Calculated properties

Q: What does r2SCAN+rVV10 give for amorphous Ta60Zr32Si8 oxide (remark: a learned potential made the glass)?
A: The Cahill–Pohl κ<sub>min</sub> at 300 K is 0.83 W/mK, the Cahill-Pohl minimum thermal conductivity at high temperature is 0.91 W/mK, the longitudinal wave velocity is 4.44 km s⁻¹ and the transverse sound velocity is 2.42 km s⁻¹.

Q: What does r2SCAN+rVV10 give for amorphous Bi65Ta22W13 oxide (remark: a learned potential made the glass)?
A: The harmonic c<sub>V</sub> at 100 K is 0.132 J/(g K), the harmonic c<sub>V</sub> at 150 K is 0.176 J/(g K), the harmonic c<sub>V</sub> at 200 K is 0.209 J/(g K), the harmonic c<sub>V</sub> at 250 K is 0.233 J/(g K), the harmonic c<sub>V</sub> at 300 K is 0.251 J/(g K) and the harmonic c<sub>V</sub> at 400 K is 0.274 J/(g K).

Task: estimate the r2SCAN+rVV10 result for non-crystalline 63.4SiO<sub>2</sub>–36.6SrO (mol%) (remark: a learned potential made the glass; this method failed its lab check; its conductivities tend to be low).
Answer: AF thermal conductivity at 300 K 0.612 W/mK and thermal diffusivity a (T = 300 K) 0.327 mm²/s

Q: What does r2SCAN+rVV10 give for amorphous Si46Sr25B22Mg7 oxynitride with 42% N (remark: a learned potential made the glass)?
A: The average bond distance is 2.030 Å and the E<sub>form</sub> is -2.202 eV per atom.

Q: What does r2SCAN+rVV10 give for non-crystalline B<sub>47</sub>N<sub>41</sub>C<sub>7</sub>H<sub>5</sub> (2.951 g/cm3) (remark: a learned potential made the glass)?
A: The Cahill–Pohl κ<sub>min</sub> at 300 K is 2.0 W/mK, the Cahill-Pohl minimum thermal conductivity at high temperature is 4.6 W/mK, the longitudinal wave velocity is 13.0 km s⁻¹ and the transverse sound velocity is 7.94 km s⁻¹.

Task: estimate the r2SCAN+rVV10 result for amorphous Ta61Sr39 oxide (remark: a learned potential made the glass).
Answer: harmonic c<sub>V</sub> at 500 K 0.371 J/(g K) and harmonic c<sub>V</sub> at 600 K 0.383 J/(g K)

Task: estimate the r2SCAN+rVV10 result for amorphous Sb21S61Te18 (remark: a learned potential made the glass; this method failed its lab check; its conductivities tend to be low).
Answer: κ<sub>AF</sub>(100 K) 0.147 W/mK, κ<sub>AF</sub>(150 K) 0.159 W/mK, κ<sub>AF</sub>(200 K) 0.165 W/mK, κ<sub>AF</sub>(250 K) 0.169 W/mK, κ<sub>AF</sub>(400 K) 0.173 W/mK and κ<sub>AF</sub>(500 K) 0.174 W/mK

Q: What does a learned potential give for non-crystalline 85.1SiO<sub>2</sub>–14.9Ta<sub>2</sub>O<sub>5</sub> (mol%)?
A: The mass per unit volume is 3.433 g/cm³, the atomic number density ρ<sub>0</sub> is 63.487 atoms/nm³ and the average cation coordination number is 4.291.